Compound  Space group  Case  Theory  Calculated band gap [eV]
ordered Ge0.25Si0.75O2  C2/m  (100) plane strained biaxially by -0.75%  LDA  3.83